Compound & Theory & Remark & ΦBn [eV] & ΦBp [eV] \\
\hline
Au(110)/MgAl₂O₄(110) & r2SCAN+rVV10 with HSE06 band edges & this method failed a lab check: a barrier's change between two metals on one substrate & 3.99 & 3.28 \\
P63/mmc Mo2GaC(0001) on P42/mnm MgF2(101), fit 4 & r2SCAN+rVV10 with HSE06 band edges & this method failed a lab check: a barrier's change between two metals on one substrate & 3.08 & 6.55 \\
HfH₂(101)/ZnO(11-20) & r2SCAN+rVV10 with HSE06 band edges & this method failed a lab check: a barrier's change between two metals on one substrate & -0.0211 & 2.54 \\
Pnnm NiSb2(101) on R-3m CuAlO2(01-12) & r2SCAN+rVV10 with HSE06 band edges & this method failed a lab check: a barrier's change between two metals on one substrate & 2.07 & 1.43 \\
PtSb(10-10)/Ta₂O₅(110) & r2SCAN+rVV10 with HSE06 band edges & this method failed a lab check: a barrier's change between two metals on one substrate & 1.76 & 2.93 \\
Ta₂C(10-10)/CuInO₂(01-12) & r2SCAN+rVV10 with HSE06 band edges & this method failed a lab check: a barrier's change between two metals on one substrate & 0.616 & 1.07 \\
Au(100)/BaZnOS(010) & r2SCAN+rVV10 with HSE06 band edges & this method failed a lab check: a barrier's change between two metals on one substrate & 1.30 & 2.08 \\
VRh₃(100)/NdSF(001) & r2SCAN+rVV10 with HSE06 band edges & this method failed a lab check: a barrier's change between two metals on one substrate; 4f levels left out & -0.175 & 2.23 \\